Computed values

formula; case; method; remark; +1/0 CTL with respect to the VBM of Si [eV]; thermodynamic transition level (+1/0), energy below the conduction band minimum of Si [eV]; ε(+1/0) − E_VBM, a-SiO2 [eV]; E_CBM(a-SiO2) − ε(+1/0) [eV]
SiO2 on Si(110); Si dangling bond (backed by three Si, a centre of the Pb family) near the interface, 0.8 Å into the Si from interface 2; HSE06 hybrid DFT; "one site in one model; this method failed its lab check"; 0.16; 0.96; 3.76; 3.71